First-principles data

glassy 22In2O3-43.9ZnO-34.1GeO2 (mol%) was studied in r²SCAN+rVV10 (remark: a learned potential made the glass; this method failed its lab check; its conductivities tend to be low), where its thermal conductivity at 100 K from Allen-Feldman theory equals 0.430 W m-1 K-1, its thermal conductivity at 150 K from Allen-Feldman theory equals 0.552 W m-1 K-1, its thermal conductivity at 200 K from Allen-Feldman theory equals 0.631 W m-1 K-1, its thermal conductivity at 250 K from Allen-Feldman theory equals 0.685 W m-1 K-1, its thermal conductivity at 400 K from Allen-Feldman theory equals 0.766 W m-1 K-1 and its thermal conductivity at 500 K from Allen-Feldman theory equals 0.791 W m-1 K-1.
a-Ti$_{0.44}$La$_{0.22}$Si$_{0.2}$Hf$_{0.14}$O$_{1.89}$ was studied in r²SCAN+rVV10 (remark: a learned potential made the glass; this method failed its lab check; its conductivities tend to be low), where its thermal conductivity at 100 K from Allen-Feldman theory equals 0.377 W m-1 K-1, its thermal conductivity at 150 K from Allen-Feldman theory equals 0.523 W m-1 K-1, its thermal conductivity at 200 K from Allen-Feldman theory equals 0.631 W m-1 K-1, its thermal conductivity at 250 K from Allen-Feldman theory equals 0.710 W m-1 K-1, its thermal conductivity at 400 K from Allen-Feldman theory equals 0.843 W m-1 K-1 and its thermal conductivity at 500 K from Allen-Feldman theory equals 0.887 W m-1 K-1.